Formula; Space group; Case; Theory; Remark; Result
GaSO4F; P-1, no. 2; (100) surface plane, terminated by a half-occupied layer of O, with S, a half-occupied layer of O and O beneath; r²SCAN; -; surface energy 0.52 J/m2
LiGeBO4; I-4, no. 82; Sb-for-Ge substitution; HSE; further charges may be stable; "(+/-) level relative to the valence band maximum 3.98 eV; (+/-) level's depth below the conduction band minimum 2.80 eV"
Ba3Si2B6O16; P-1, no. 2; Si-on-B antisite defect, 2i site at (0.32, 0.76, 0.3); DD-RSH-CAM; -; "(+/-) level relative to the valence band maximum 7.16 eV; (+/-) level's depth below the conduction band minimum 2.46 eV; (-/3-) level relative to the valence band maximum 8.43 eV; (-/3-) level's depth below the conduction band minimum 1.19 eV"
Bi6ZnO15P2; C2, no. 5; Bi self-interstitial; DD-RSH-CAM; further charges may be stable; "(3+/2+) level relative to the valence band maximum 3.04 eV; (3+/2+) level's depth below the conduction band minimum 1.94 eV; (2+/+) level relative to the valence band maximum 3.66 eV; (2+/+) level's depth below the conduction band minimum 1.32 eV"
yttrium zinc sulfide (Y2ZnS4); Pnma, no. 62; Zn-on-S antisite defect, crystallographic site 8d, x/a = 0.17, y/b = 0.52, z/c = 0.25; DD-RSH-CAM; further charges may be stable; "(4+/2+) level relative to the valence band maximum 1.75 eV; (4+/2+) level's depth below the conduction band minimum 2.23 eV; (2+/0) level relative to the valence band maximum 2.94 eV; (2+/0) level's depth below the conduction band minimum 1.03 eV; acceptor ionization energy (0/-) 3.76 eV; (0/-) level's depth below the conduction band minimum 0.21 eV"
intermetallic Ni2Pt; C2/m, no. 12; (001) surface plane, terminated by a half-occupied layer of Ni, with Ni and Pt beneath; r²SCAN; -; mean of the two principal surface stresses (tension positive) 1.3 N/m
brownmillerite GaScSr2O5; -; O vacancy defect, Wyckoff position 8c at (0.01, 0.75, 0.25), growth conditions giving the defect its lowest formation energy; r²SCAN with HSE06 band edges; further charges may be stable; "E_f(q = +2, E_F = E_VBM) -4.02 eV; E_f(q = +1, E_F = E_VBM) -0.98 eV; E_f(q = 0, E_F = E_VBM) 3.09 eV"
zinc-blende ZnTe; -; Zn vacancy defect complexed with a Zn vacancy defect; r²SCAN; "the host may rearrange around v_Zn–v_Zn(0); v_Zn–v_Zn can rearrange into a lower defect"; binding energy E_b ((Vac_Zn–Vac_Zn) (q = 0) from Vac_Zn (q = 0) + Vac_Zn (q = 0), > 0 is attractive) 0.27 eV